{"compound": "gaseous WF6(PMe3)", "method": "PBE0-D3(BJ)", "shortest W–F bond distance between the central atom and a ligand [Å]": 1.858, "longest tungsten-fluorine distance from centre to ligand [Å]": 1.887, "W-P internuclear separation (center-ligand) [Å]": 2.615, "IAO net atomic charge on the central tungsten atom [e]": 2.31, "net atomic charge of the central tungsten atom by Bader partitioning [e]": 3.35}
{"compound": "gallium mononitride (GaN)", "system": "iron-on-gallium substitution (Fe_Ga), charge 0, spin 5/2, about C3v symmetry, nucleus: Ga with 4 N at 1.94 to 1.95 Å, 3.19 Å from the atom with the most spin, mean of 6 alike", "method": "HSE06", "remark": "the isotropic part lacks core polarization", "⁶⁹Ga A-tensor eigenvalue of least magnitude [MHz]": 4.92, "middle principal value of A(⁶⁹Ga) by magnitude [MHz]": 5.72, "principal value of A(⁶⁹Ga) with the greatest magnitude [MHz]": 8.14}
{"compound": "gas-phase dissociative ionization e⁻ + nPrNH2 → CH3CH2CHNH2 + H⁺ + 2 e⁻", "system": "parent molecule: propylamine", "method": "PBE0-D3(BJ)//ωB97X-D3(BJ)", "Eth (thermochemical, 0 K) [eV]": 17.32}
{"compound": "gaseous MoO(acac)⁺", "system": "triplet, cation of: (acetylacetonato)oxomolybdenum", "method": "ωB97X-D3(BJ)", "Hirshfeld charge q(Mo) [e]": 1.07, "Hirshfeld atomic charge of the terminal O on the Mo centre [e]": -0.26, "net charge on the acac moiety from Hirshfeld population analysis [e]": 0.20, "net Hirshfeld spin population at the Mo site": 1.91, "integrated spin density on the monoatomic O ligand of the central Mo (Hirshfeld partitioning)": -0.06, "Hirshfeld spin population on the acetylacetonato ligand": 0.15}